Relaxed structures from a DFT study of randomly placed Ti atoms on Al sites in RhAl (Pm-3m); 6.1 per 100 lattice sites, or 12% of the Al sites

They can include metastable forms, forms that only their symmetry keeps from distorting, and reference structures, such as a clean host or a free molecule. Many lattices were held, and may come from another functional. Learned potentials proposed many of the starting structures, and made any amorphous part.

A periodic cell (93 Al, 106 Rh and 13 Ti atoms), relaxed in PBEsol with the lattice free:
212
Lattice="-0.001 -11.9731 5.9685 2.9835 -5.9844 -11.9335 14.92 2.9939 2.9831" pbc="T T T"
Ti 4.47 -7.479 -10.441
Al 10.443 -4.493 -10.427
Rh 2.968 -8.984 -8.943
Rh 5.966 -8.967 -8.933
Rh 2.973 -5.988 -8.928
Rh 5.963 -5.983 -8.932
Rh 8.96 -5.988 -8.939
Rh 11.939 -5.989 -8.945
Al 4.457 -10.459 -7.453
Al 10.461 -10.456 -7.455
Al 7.462 -7.482 -7.453
Al 10.466 -7.484 -7.457
Al 13.432 -7.481 -7.459
Al 4.457 -4.499 -7.453
Al 7.466 -4.489 -7.458
Al 10.462 -4.498 -7.456
Al 13.429 -4.493 -7.457
Al 16.402 -4.496 -7.457
Ti 4.466 -13.455 -7.45
Al 7.465 -10.462 -7.443
Al 4.458 -7.491 -7.444
Rh 2.972 -14.964 -5.963
Rh 5.97 -14.982 -5.965
Rh 2.971 -11.957 -5.955
Rh 11.95 -11.957 -5.957
Rh 5.961 -11.946 -5.96
Rh 8.954 -11.949 -5.963
Rh 2.971 -8.978 -5.959
Rh 5.96 -8.975 -5.962
Rh 8.961 -8.968 -5.965
Rh 11.949 -8.971 -5.963
Rh 14.919 -8.972 -5.972
Rh 17.886 -8.968 -5.97
Rh 2.975 -5.989 -5.961
Rh 5.958 -5.998 -5.973
Rh 8.964 -6.003 -5.975
Rh 11.942 -5.99 -5.968
Rh 14.917 -5.989 -5.963
Rh 2.98 -2.994 -5.969
Rh 5.96 -3.001 -5.966
Rh 8.953 -3.002 -5.964
Rh 11.945 -3.001 -5.967
Rh 14.914 -3.002 -5.956
Al 4.47 -16.463 -4.468
Al 7.459 -16.481 -4.457
Al 4.467 -13.466 -4.468
Ti 7.451 -13.475 -4.47
Al 10.443 -13.46 -4.46
Al 13.435 -13.467 -4.473
Al 4.468 -10.466 -4.47
Al 7.459 -10.455 -4.462
Al 10.451 -10.464 -4.476
Al 13.433 -10.457 -4.475
Al 16.398 -10.462 -4.468
Al 4.466 -7.485 -4.473
Al 7.454 -7.494 -4.481
Al 10.453 -7.482 -4.475
Al 13.439 -7.473 -4.481
Al 16.4 -7.482 -4.468
Al 1.488 -4.489 -4.476
Al 4.462 -4.494 -4.476
Ti 7.453 -4.542 -4.485
Al 10.455 -4.498 -4.479
Al 13.43 -4.505 -4.475
Al 16.404 -4.493 -4.468
Al 10.453 -1.502 -4.483
Al 13.438 -1.511 -4.473
Al 16.401 -1.492 -4.459
Rh 2.976 -14.963 -2.973
Rh 5.955 -14.975 -2.97
Rh 8.96 -14.974 -2.972
Rh 11.942 -14.97 -2.98
Rh 14.911 -14.971 -2.987
Rh 2.979 -11.968 -2.981
Rh 5.957 -11.961 -2.98
Rh 8.956 -11.964 -2.981
Rh 11.949 -11.967 -2.989
Rh 14.91 -11.966 -2.984
Rh 2.974 -8.975 -2.99
Rh 5.96 -8.978 -2.981
Rh 8.957 -8.967 -2.985
Rh 11.95 -8.963 -2.989
Rh 14.917 -8.968 -2.983
Rh 2.972 -5.987 -2.987
Rh 5.959 -6.002 -2.98
Rh 8.96 -6.001 -2.985
Rh 11.946 -5.992 -2.984
Rh 14.921 -5.983 -2.98
Rh 2.981 -2.997 -2.986
Rh 5.969 -2.998 -2.989
Rh 8.949 -3.011 -2.994
Rh 11.946 -3.007 -2.99
Rh 14.918 -3 -2.981
Al 4.473 -13.467 -1.498
Al 7.461 -13.471 -1.493
Al 10.457 -13.47 -1.492
Al 13.42 -13.474 -1.49
Ti 16.394 -13.471 -1.478
Al 1.479 -10.48 -1.506
Al 4.458 -10.465 -1.501
Al 7.465 -10.474 -1.5
Ti 10.462 -10.457 -1.489
Al 13.436 -10.469 -1.492
Al 16.405 -10.466 -1.488
Al 1.481 -7.482 -1.501
Al 4.466 -7.484 -1.498
Al 7.467 -7.487 -1.497
Al 10.456 -7.477 -1.484
Al 13.433 -7.476 -1.492
Al 16.4 -7.474 -1.483
Al 1.481 -4.491 -1.505
Al 4.471 -4.499 -1.505
Al 7.468 -4.493 -1.494
Al 10.454 -4.509 -1.489
Al 13.431 -4.493 -1.493
Al 16.407 -4.486 -1.492
Al 1.484 -1.498 -1.512
Al 4.478 -1.495 -1.489
Al 7.469 -1.491 -1.496
Ti 10.458 -1.532 -1.482
Al 13.439 -1.501 -1.495
Rh 2.976 -11.982 -0.012
Rh 5.957 -11.97 -0.017
Rh 8.956 -11.967 -0.006
Rh 11.952 -11.974 0.008
Rh 14.911 -11.967 0.01
Rh 2.974 -8.986 -0.021
Rh 5.969 -8.985 -0.016
Rh 8.954 -8.968 0.001
Rh 11.95 -8.964 0.005
Rh 14.916 -8.977 0.001
Rh 2.982 -5.98 -0.004
Rh 5.964 -5.983 -0.003
Rh 8.956 -5.986 0
Rh 11.945 -5.986 0.003
Rh 14.917 -5.978 -0.004
Rh 2.978 -2.986 -0.025
Rh 5.973 -2.982 -0.01
Rh 8.951 -3.003 0.004
Rh 11.95 -3.008 0.009
Rh 14.918 -2.995 -0.003
Rh 2.985 -0.001 -0.006
Rh 5.975 -0.002 0.006
Rh 8.963 0 0.007
Rh 11.941 -0.003 -0.002
Rh 14.913 -0.006 0
Al 1.488 -13.48 1.492
Al 4.463 -13.474 1.491
Ti 7.442 -13.449 1.484
Ti 1.48 -10.492 1.485
Al 4.473 -10.496 1.479
Al 7.456 -10.466 1.481
Al 10.455 -10.475 1.484
Al 13.424 -10.472 1.489
Al 16.407 -10.477 1.49
Al 1.483 -7.478 1.49
Ti 4.477 -7.513 1.486
Al 7.454 -7.467 1.489
Al 10.449 -7.472 1.489
Al 13.442 -7.463 1.489
Al 1.483 -4.49 1.49
Al 7.466 -4.489 1.497
Al 10.451 -4.486 1.488
Al 13.432 -4.489 1.494
Ti 4.48 -4.437 1.477
Al 4.479 -1.481 1.495
Al 7.462 -1.498 1.498
Al 10.448 -1.501 1.5
Al 13.428 -1.509 1.491
Al 10.446 1.482 1.502
Al 13.424 1.491 1.5
Rh 2.984 -11.98 2.989
Rh 5.96 -11.972 2.99
Rh 8.969 -11.963 2.984
Rh 11.943 -11.974 2.988
Rh 14.915 -11.971 2.982
Rh 2.986 -8.996 2.996
Rh 5.966 -8.994 2.992
Rh 8.959 -8.969 2.966
Rh 11.951 -8.962 2.971
Rh 14.912 -8.986 2.976
Rh 2.993 -5.968 2.982
Rh 5.959 -5.967 2.981
Rh 8.965 -5.973 2.981
Rh 11.938 -5.974 2.978
Rh 14.909 -5.978 2.979
Rh 5.98 -2.975 2.992
Rh 8.962 -2.989 2.984
Rh 11.937 -2.995 2.985
Rh 14.912 -2.99 2.976
Rh 11.937 -0.008 2.983
Rh 14.914 -0.008 2.973
Rh 14.905 2.987 2.971
Al 1.474 -10.49 4.478
Al 4.477 -10.481 4.484
Al 7.473 -10.487 4.48
Al 13.434 -10.479 4.475
Ti 10.461 -10.431 4.48
Al 4.48 -7.476 4.487
Ti 7.47 -7.476 4.484
Al 10.452 -7.465 4.476
Al 13.415 -7.479 4.471
Al 10.448 -4.483 4.475
Al 13.423 -4.484 4.474
Al 13.419 -1.493 4.469
Rh 5.97 -9.002 5.977
Rh 8.956 -8.971 5.993
Rh 11.942 -8.971 5.982
Rh 14.902 -8.985 5.966
Rh 11.934 -5.974 5.968
Rh 14.901 -5.981 5.966
Al 13.421 -7.467 7.461

A periodic cell (93 Al, 106 Rh and 13 Ti atoms), relaxed in PBEsol with the lattice free:
212
Lattice="-2.9853 11.9547 5.9828 2.9856 -5.9762 11.9635 14.9058 2.9822 0.0026" pbc="T T T"
Rh 14.904 2.979 0.007
Al 1.49 1.476 1.512
Al 4.473 1.487 1.501
Al 7.45 1.486 1.508
Ti 10.429 1.5 1.489
Al 7.452 4.485 1.504
Al 10.428 4.484 1.505
Al 13.415 4.474 1.503
Rh 2.985 -0.003 2.992
Rh 5.958 -0.004 2.99
Rh -0.008 2.98 3.001
Rh 2.984 2.978 3.001
Rh 5.96 2.986 2.997
Rh 8.933 2.996 2.995
Rh 11.931 2.992 2.99
Rh 14.912 2.982 2.993
Rh -0.01 5.982 3.008
Rh 2.984 5.981 3.01
Rh 5.963 5.978 3.003
Rh 8.94 5.973 2.998
Rh 11.928 5.969 2.995
Al 1.498 -1.495 4.48
Al 4.463 -1.494 4.472
Al 1.498 1.496 4.479
Al 4.469 1.497 4.478
Al 7.45 1.496 4.478
Al 10.439 1.502 4.477
Al 13.422 1.487 4.479
Al 1.488 4.482 4.495
Al 4.469 4.481 4.489
Al 7.439 4.48 4.485
Al 10.429 4.484 4.478
Al 13.424 4.469 4.49
Al -1.502 7.475 4.502
Al 1.486 7.468 4.501
Al 4.476 7.458 4.518
Al 7.452 7.468 4.492
Al 10.441 7.46 4.487
Al 13.415 7.465 4.489
Al 7.447 10.462 4.501
Al 10.44 10.453 4.489
Rh 2.984 0.003 5.97
Rh 5.951 0.012 5.961
Rh 8.949 0.011 5.962
Rh 11.914 -0.008 5.977
Rh 14.93 -0.012 5.984
Rh 0.003 2.986 5.972
Rh 2.979 2.987 5.975
Rh 5.959 2.988 5.972
Rh 8.938 2.991 5.966
Rh 11.926 2.99 5.969
Rh 14.922 2.985 5.971
Rh -0.002 5.981 5.98
Rh 2.976 5.978 5.983
Rh 5.96 5.972 5.979
Rh 8.934 5.968 5.97
Rh 11.93 5.968 5.968
Rh -0.004 8.967 5.989
Rh 2.975 8.963 5.992
Rh 5.953 8.964 5.984
Rh 8.941 8.966 5.975
Rh 11.933 8.965 5.98
Rh -0.006 11.95 5.99
Rh 2.978 11.948 5.992
Rh 5.948 11.95 5.984
Rh 11.926 11.949 5.986
Rh 8.947 11.952 5.98
Ti 7.451 -1.451 7.437
Al 1.507 -1.49 7.476
Al 4.464 -1.491 7.472
Al 10.442 -1.496 7.478
Al 1.486 1.492 7.461
Al 4.467 1.504 7.458
Al 7.454 1.497 7.455
Al 10.435 1.504 7.473
Ti 13.423 1.481 7.467
Al 1.486 4.482 7.469
Al 4.468 4.484 7.457
Al 7.449 4.476 7.465
Al 10.435 4.476 7.463
Al 13.417 4.484 7.465
Al -1.487 7.474 7.476
Al 1.48 7.478 7.47
Al 4.465 7.471 7.477
Al 7.44 7.479 7.453
Ti 10.435 7.464 7.467
Al 13.435 7.464 7.462
Al -1.489 10.463 7.475
Al 1.487 10.46 7.479
Al 4.464 10.456 7.481
Al 7.447 10.456 7.476
Al 10.436 10.458 7.476
Al 10.438 13.442 7.482
Rh 2.99 -2.999 8.973
Rh 5.962 -2.98 8.968
Rh 8.945 -2.976 8.972
Rh 2.985 0.015 8.963
Rh 5.963 0.008 8.967
Rh 8.946 0 8.973
Rh 11.925 -0.005 8.976
Rh 14.915 -0.025 8.971
Rh 0.004 2.988 8.965
Rh 2.972 2.985 8.95
Rh 5.962 2.982 8.951
Rh 8.94 2.982 8.961
Rh 11.936 2.988 8.968
Rh 14.91 2.997 8.966
Rh 0.003 5.979 8.965
Rh 2.968 5.982 8.954
Rh 5.966 5.978 8.955
Rh 8.919 5.979 8.958
Rh 11.946 5.975 8.969
Rh -0.002 8.97 8.965
Rh 2.969 8.963 8.966
Rh 5.956 8.963 8.968
Rh 8.931 8.958 8.971
Rh 11.948 8.954 8.97
Rh 8.94 11.948 8.971
Rh 11.938 11.95 8.971
Rh 5.953 11.952 8.972
Ti 4.471 4.48 10.422
Ti 10.427 4.486 10.443
Al 4.466 -4.489 10.481
Ti 1.495 -1.494 10.471
Al 4.468 -1.485 10.476
Ti 7.455 -1.492 10.51
Al 10.439 -1.485 10.48
Al 13.418 -1.499 10.472
Al 16.407 -1.51 10.467
Al 1.481 1.505 10.463
Al 4.465 1.501 10.468
Al 7.461 1.493 10.455
Al 10.449 1.495 10.477
Al 13.421 1.483 10.472
Al 1.478 4.477 10.458
Al 7.452 4.467 10.464
Al 13.426 4.478 10.479
Al 1.477 7.47 10.453
Al 4.465 7.471 10.457
Al 7.45 7.471 10.453
Al 10.438 7.467 10.468
Al 13.431 7.467 10.467
Ti 10.445 10.443 10.475
Al 4.459 10.452 10.453
Al 7.442 10.46 10.456
Al 13.435 10.451 10.466
Rh 2.982 -3.007 11.975
Rh 5.957 -3.007 11.974
Rh 8.955 -2.994 11.981
Rh 11.924 -2.984 11.967
Rh 14.915 -2.983 11.965
Rh 2.979 0.02 11.971
Rh 5.964 0.02 11.98
Rh 8.95 0.011 11.984
Rh 11.931 -0.004 11.973
Rh 14.909 -0.017 11.971
Rh 2.977 2.987 11.966
Rh 5.965 2.981 11.968
Rh 8.95 2.983 11.976
Rh 11.929 2.992 11.974
Rh 14.904 2.988 11.977
Rh 0.001 5.974 11.964
Rh 2.976 5.962 11.966
Rh 5.961 5.963 11.967
Rh 8.94 5.973 11.967
Rh 11.928 5.978 11.974
Rh 14.904 5.974 11.973
Rh 0.002 8.965 11.957
Rh 2.971 8.969 11.957
Rh 5.961 8.965 11.962
Rh 8.93 8.954 11.965
Rh 11.943 8.951 11.97
Ti 4.471 -1.493 13.477
Al 7.459 -1.496 13.479
Al 1.479 1.494 13.471
Al 4.468 1.496 13.483
Al 7.459 1.485 13.481
Al 10.449 1.493 13.474
Al 13.424 1.485 13.47
Al 16.394 1.49 13.47
Ti 4.473 4.437 13.501
Al 1.482 4.478 13.464
Al 7.456 4.475 13.469
Ti 10.436 4.481 13.502
Al 13.419 4.484 13.473
Al 1.479 7.464 13.453
Ti 4.467 7.47 13.459
Al 7.456 7.47 13.475
Al 10.436 7.475 13.467
Al 13.429 7.467 13.475
Al 10.429 10.441 13.462
Al 13.423 10.446 13.462
Rh 2.967 2.975 14.98
Rh 5.974 2.971 14.985
Rh 8.938 2.977 14.975
Rh 11.934 2.981 14.973
Rh 14.908 2.987 14.966
Rh 0.003 5.972 14.961
Rh 2.973 5.973 14.964
Rh 5.966 5.974 14.968
Rh 8.938 5.979 14.976
Rh 11.937 5.982 14.972
Rh 14.907 5.974 14.967
Rh 8.941 8.963 14.967
Rh 11.932 8.959 14.962
Al 1.483 4.481 16.467
Al 4.47 4.481 16.474
Al 7.451 4.472 16.465
Al 4.474 7.464 16.459
Al 7.455 7.479 16.475
Al 10.437 7.475 16.452
Al 13.423 7.473 16.464

A periodic cell (93 Al, 106 Rh and 13 Ti atoms), relaxed in PBEsol with the lattice free:
212
Lattice="-0.0029 -5.9831 11.929 -8.9627 8.9733 5.9659 -11.9507 -8.9756 -2.9798" pbc="T T T"
Al -13.428 -7.463 -1.486
Al -10.443 -7.474 -1.492
Rh -11.936 -8.978 0.006
Rh -14.952 -5.972 0.008
Rh -11.926 -5.961 0.006
Rh -8.964 -5.977 0.013
Rh -8.981 -2.996 0.016
Rh -5.979 -2.996 0.007
Al -10.436 -7.484 1.504
Ti -13.403 -7.436 1.504
Al -16.434 -4.469 1.497
Al -13.444 -4.467 1.503
Al -10.467 -4.48 1.513
Al -7.49 -4.502 1.501
Al -4.476 -4.502 1.507
Al -13.44 -1.5 1.491
Al -10.462 -1.489 1.504
Al -7.493 -1.495 1.499
Al -4.483 -1.497 1.494
Al -1.484 -1.5 1.491
Al -4.485 1.513 1.488
Rh -11.939 -8.971 2.993
Rh -8.959 -8.98 2.995
Rh -14.941 -5.972 2.992
Rh -11.934 -5.964 3.003
Rh -8.968 -5.981 2.995
Rh -5.985 -5.996 2.986
Rh -17.921 -2.998 2.989
Rh -14.936 -2.988 2.992
Rh -11.951 -2.983 2.994
Rh -8.976 -2.994 2.989
Rh -6.002 -3.006 2.974
Rh -2.98 -2.997 2.978
Rh -20.898 -0.004 2.994
Rh -17.913 -0.029 2.986
Rh -14.932 -0.015 2.979
Rh -11.957 -0.011 2.988
Rh -8.975 -0.004 2.986
Rh -5.989 0.006 2.979
Rh -2.985 0.011 3.004
Rh -8.957 2.977 2.991
Rh -5.994 3.005 2.979
Al -13.445 -10.462 4.481
Al -10.447 -10.475 4.48
Al -13.445 -7.471 4.489
Al -10.451 -7.472 4.486
Al -7.477 -7.487 4.47
Al -16.431 -4.479 4.487
Al -13.442 -4.475 4.488
Al -10.455 -4.473 4.49
Al -7.483 -4.493 4.475
Al -4.494 -4.498 4.462
Al -19.408 -1.507 4.475
Al -16.42 -1.511 4.487
Al -13.445 -1.499 4.482
Al -10.463 -1.493 4.482
Al -7.498 -1.49 4.472
Ti -4.525 -1.53 4.468
Ti -1.445 -1.526 4.469
Ti -16.429 1.486 4.483
Al -13.447 1.467 4.486
Al -10.459 1.482 4.483
Al -7.484 1.489 4.485
Ti -4.529 1.535 4.484
Ti -13.446 4.44 4.485
Al -10.448 4.474 4.482
Al -7.469 4.487 4.479
Rh -2.988 0.003 5.942
Rh -11.944 -11.96 5.962
Rh -14.941 -8.967 5.969
Rh -11.946 -8.963 5.962
Rh -8.964 -8.976 5.961
Rh -14.939 -5.976 5.968
Rh -11.952 -5.974 5.969
Rh -8.971 -5.982 5.963
Rh -5.993 -5.989 5.956
Rh -17.919 -2.997 5.969
Rh -14.935 -2.994 5.975
Rh -11.953 -2.989 5.971
Rh -8.974 -2.988 5.968
Rh -6.01 -2.995 5.967
Rh -2.982 -2.989 5.955
Rh -17.926 -0.017 5.973
Rh -14.932 -0.016 5.984
Rh -11.95 -0.012 5.975
Rh -8.971 -0.003 5.975
Rh -5.992 0.001 5.972
Rh -14.94 2.978 5.997
Rh -11.944 2.965 5.982
Rh -8.963 2.983 5.974
Rh -5.991 3.005 5.981
Rh -11.948 5.969 5.97
Rh -8.95 5.972 5.974
Al -10.466 -10.463 7.439
Al -16.438 -7.47 7.446
Al -10.458 -7.469 7.446
Al -7.479 -7.479 7.443
Al -4.487 -7.481 7.446
Al -13.442 -10.459 7.451
Al -13.447 -7.471 7.451
Al -16.429 -4.489 7.458
Al -13.447 -4.488 7.458
Al -10.471 -4.477 7.451
Al -7.495 -4.489 7.458
Ti -4.493 -4.48 7.455
Al -1.479 -4.477 7.452
Al -19.402 -1.505 7.468
Al -16.43 -1.505 7.463
Al -13.439 -1.508 7.466
Al -10.462 -1.499 7.462
Al -7.487 -1.497 7.467
Al -4.487 -1.491 7.466
Al -16.442 1.478 7.475
Al -13.442 1.48 7.468
Al -10.452 1.481 7.467
Al -7.477 1.496 7.467
Al -4.483 1.499 7.469
Al -10.444 4.466 7.458
Al -7.465 4.484 7.459
Rh -11.942 -11.95 8.948
Rh -8.959 -11.95 8.936
Rh -14.95 -8.959 8.934
Rh -11.953 -8.962 8.936
Rh -8.975 -8.978 8.932
Rh -17.919 -5.987 8.942
Rh -14.942 -5.984 8.941
Rh -11.957 -5.98 8.94
Rh -8.986 -5.978 8.938
Rh -14.939 -2.999 8.948
Rh -11.957 -2.998 8.948
Rh -8.973 -2.993 8.949
Rh -14.936 -0.011 8.949
Rh -11.956 -0.01 8.948
Rh -8.963 -0.003 8.948
Rh -5.982 0.004 8.95
Rh -11.948 2.976 8.943
Rh -8.956 2.986 8.947
Rh -5.974 2.995 8.947
Rh -8.941 5.966 8.938
Rh -5.97 -8.972 8.952
Rh -5.992 -5.986 8.954
Rh -2.973 -5.969 8.957
Rh -20.892 -3 8.955
Rh -17.914 -2.998 8.951
Rh -5.991 -2.983 8.953
Rh -2.984 -2.983 8.953
Al -10.449 -10.456 10.432
Al -7.469 -10.471 10.443
Ti -13.452 -10.442 10.434
Al -16.43 -7.483 10.43
Al -13.448 -7.468 10.435
Al -10.478 -7.475 10.435
Ti -7.523 -7.487 10.441
Al -19.402 -4.498 10.439
Al -16.427 -4.496 10.434
Al -13.457 -4.502 10.428
Al -10.468 -4.492 10.431
Al -7.474 -4.49 10.43
Al -4.496 -4.47 10.445
Al -1.487 -4.476 10.446
Al -16.422 -1.496 10.431
Al -13.453 -1.507 10.432
Al -10.464 -1.501 10.428
Al -7.472 -1.494 10.435
Al -4.486 -1.49 10.434
Al -13.454 1.491 10.432
Al -10.454 1.488 10.423
Al -7.462 1.5 10.43
Al -10.45 4.471 10.432
Al -7.451 4.488 10.434
Ti -4.455 -7.444 10.458
Rh -14.946 -8.964 11.931
Rh -11.947 -8.961 11.94
Rh -17.918 -5.994 11.923
Rh -14.94 -5.99 11.926
Rh -11.958 -5.985 11.928
Rh -8.986 -5.977 11.934
Rh -5.994 -5.982 11.934
Rh -2.978 -5.966 11.947
Rh -17.911 -2.985 11.918
Rh -14.939 -3 11.92
Rh -11.962 -3.015 11.914
Rh -8.965 -3.005 11.919
Rh -5.989 -2.981 11.93
Rh -2.991 -2.976 11.926
Rh -14.946 -0.005 11.92
Rh -11.949 -0.007 11.922
Rh -8.962 -0.005 11.921
Rh -5.976 0.007 11.92
Rh -11.956 2.995 11.907
Rh -8.948 2.995 11.916
Al -16.434 -7.482 13.426
Ti -19.403 -4.487 13.418
Al -16.429 -4.502 13.409
Al -13.452 -4.503 13.414
Al -10.469 -4.505 13.424
Al -7.489 -4.477 13.421
Al -16.43 -1.497 13.408
Al -13.444 -1.504 13.403
Ti -10.452 -1.546 13.407
Al -7.474 -1.485 13.412
Al -4.496 -1.482 13.41
Ti -10.449 1.519 13.397
Al -7.461 1.493 13.416
Rh -14.943 -3.003 14.893
Rh -11.957 -3.023 14.91
Rh -11.943 -0.009 14.915
Rh -8.967 -0.007 14.904
Rh -5.975 0.003 14.911
Rh -8.955 2.991 14.914
Al -10.438 1.488 16.417
Al -7.468 1.483 16.401
